Formula	Space group	Case	Method	Result
Ca₂Rh₆B	Fm-3m	-	DFT (PBEsol)	isotropic Poisson ratio (VRH) 0.318; polycrystalline P-wave velocity 5.468 km s⁻¹; transverse elastic wave velocity in the polycrystal 2.828 km s⁻¹; θD from the mean sound velocity 385.1 K
(100)-oriented BaPt₄Si₄ surface	I4/m	16.9 Å thick film	r2SCAN+SOC	vacuum work function 4.23 eV
In₄AlP₄Sb	Imm2	neutral Sb antisite on the P site (site 4 of 4), 30 atoms per supercell	hybrid DFT (HSE06)	theoretical largest energy gap near the Fermi level 1.017 eV; theoretical gap between the highest occupied and lowest unoccupied levels 1.017 eV
LuB₂C₂	P4/mbm	-	PET-OMat-S (machine-learned potential)	heat of formation -0.48 eV atom⁻¹
(100)-oriented AgCu₂Al surface	Pmmn	12.9 Å thick film	DFT (PBEsol)	average DOS within approximately ±0.2 eV of the Fermi level 0.387 states/eV per atom
(010)-oriented Cd₂HgSeTe₂ surface	Cmc2₁	7.8 Å thick film	hybrid DFT (HSE06)	electron affinity 3.94 eV
ZrNbMo	Imma	W dopant on a Mo site, 12.5% W-doped	optB88-vdW	average DOS within approximately ±0.4 eV of the Fermi level 1.053 states/eV per atom
Y4Pd2Ag	R-3m	(10-11) surface, 12.6 Å film	HISS	theoretical energy gap 0.00 eV